DFT results

a-InGaZnO4 (cooling rate 270 K/ps), 24 Ga atoms, undefected host, quenched structure no. 2 | HSE06 on r²SCAN geometries (remark: such values missed their lab check; a learned potential made the glass) | mean absolute ⁷¹Ga quadrupolar coupling constant C_Q over all sites: 16.9 MHz | ⟨abs(C_Q)⟩ of ⁷¹Ga over the 21 sites with 4 Ga–O bonds each: 16.7 MHz | ⟨abs(C_Q)⟩ of ⁷¹Ga over the 3 sites with 5 Ga–O bonds each: 17.9 MHz